First-principles data

Within r²SCAN with semicore states, an O atom (bonded to 2 Ga and 2 Zn at 1.86 to 2.16 Å) in amorphous gallium zinc oxide with an atomic Ga:Zn ratio of 2:1 (non-defective cell, melt-quench realization 3) (remark: such values missed their lab check; a learned potential made the glass) is found to have a ¹⁷O quadrupolar coupling constant C_Q of 2.95 MHz.
Within HSE06 on r²SCAN geometries, an O atom (bonded to 2 Ga and 2 Zn; 3.75 Å from the defect) at an O vacancy (charge +2; the missing O was bonded to 4 Zn; nearest metals Zn at 2.4 Å, Zn at 2.5 Å, Zn at 2.7 Å, Zn at 2.8 Å and Zn at 3.2 Å) in amorphous gallium zinc oxide with an atomic Ga:Zn ratio of 1:2 (remark: such values missed their lab check; a learned potential made the glass) is found to have a ¹⁷O quadrupolar coupling constant C_Q of 3.78 MHz.
Within LAK on r²SCAN geometries, an O atom (bonded to 3 In and 1 Zn; 3.30 Å from the defect) at an O vacancy holding one H (charge -1; as H on metal; the missing O was bonded to 3 In; nearest metals In at 1.8 Å, In at 2.1 Å, In at 2.7 Å, In at 3.5 Å and In at 3.6 Å) in amorphous indium zinc oxide with an atomic In:Zn ratio of 2:1 (remark: such values missed their lab check; a learned potential made the glass; it may ionize in a larger cell; metals trap two of the electrons, and in HSE06 such forms are almost never as stable as charge +1) is found to have a ¹⁷O quadrupolar coupling constant C_Q of 1.71 MHz.
An O atom (bonded to 3 Ga; 2.99 Å from the defect) at interstitial H (charge -1; as a hydroxyl; nearest metals Ga at 2.5 Å, Ga at 2.6 Å, Ga at 3.1 Å, Ga at 3.1 Å and Ga at 3.2 Å) in amorphous form of Ga2O3 was studied in r2SCAN meta-GGA (remark: such values missed their lab check; a learned potential made the glass; metals trap two of the electrons; includes a lasting rearrangement of the glass), where its ¹⁷O quadrupolar coupling constant C_Q equals 4.79 MHz and its EFG tensor asymmetry equals 0.46.